Computed values

[r²SCAN] TaRu2 intermetallic (Pnma, no. 62): calculated density = 14.11 g/cc, formation energy ΔE_cp relative to the most competing phases = 41 meV atom⁻¹, cohesive energy E_c = 7.17 eV atom⁻¹, density of states at the Fermi level = 0.62 per eV per atom
[r²SCAN+rVV10] MgAl2SiN4 (Pmn21, no. 31): calculated density = 3.22 g/cc, formation energy ΔE_cp relative to the most competing phases = 4 meV atom⁻¹, cohesive energy E_c = 5.71 eV atom⁻¹
[r²SCAN] cerium yttrium sulfide CeY4S7 (Cm, no. 8): calculated density = 4.25 g/cc, formation energy ΔE_cp relative to the most competing phases = -6 meV atom⁻¹, cohesive energy E_c = 5.84 eV atom⁻¹, density of states at the Fermi level = 0.21 per eV per atom
[r²SCAN+rVV10] barium yttrium silver selenide BaYAgSe3 (Cmcm, no. 63): calculated density = 5.92 g/cc, formation energy ΔE_cp relative to the most competing phases = -22 meV atom⁻¹, cohesive energy E_c = 4.79 eV atom⁻¹